{"formula": "Cl diffusion along the Σ5 (310)[001] symmetric tilt grain boundary in bcc Mo", "xc": "DFT (PBEsol)", "remark": "the same calculation in r2SCAN missed its lab check", "segregation energy from its most stable site in bulk Mo (negative if bound) [eV]": -1.55}